First-principles data

Calculations on monoclinic chromium neptunium sulfide (CrNp2S6) (P21/c) with HSE06 yield a calculated band gap of 0.00 eV.
With r2SCAN+rVV10, we obtain for tetragonal strontium fluoride (SrF) (P4/nmm) a calculated band gap of 0.00 eV.
With HSE06, we obtain for trigonal potassium thallium barium fluoride (KTlBaF6) (P-31c) a calculated band gap of 5.77 eV.
Calculations on monoclinic Zr2Fe2GeSiC (Cm) with HSE06 yield a calculated band gap of 0.00 eV.
Measurements on Cs2Te (Pnma) find a band gap of 3.3 eV. Calculations on orthorhombic cesium telluride (Cs2Te) (Pnma) with HSE06 yield a calculated band gap of 2.65 eV.
With HSE06, we obtain for monoclinic cesium thallium silver bromide (CsTlAgBr6) (C2) a calculated band gap of 1.23 eV.
Calculations on cubic palladium vanadium selenide (Pd3VSe4) (P-43m) with HSE06 yield a calculated band gap of 0.00 eV.
With HSE06, we obtain for La4Mn2As5 (P-3m1) a calculated band gap of 0.00 eV.